rev-vdW-DF2 run on α-cristobalite SiO2(101) with 4.9 single silanols per nm², band of the O-H stretch of weakly hydrogen-bonded OH bonded to Si (one mode per cell) at the reacting site before the step O-HfCl3* + tBuOH → O-HfCl2(OtBu)* + HCl (earlier: HfCl4 binds at O-H and loses Cl as HCl), 1.6 nm² cell finished: mean length of the stretching bonds = 0.974 Å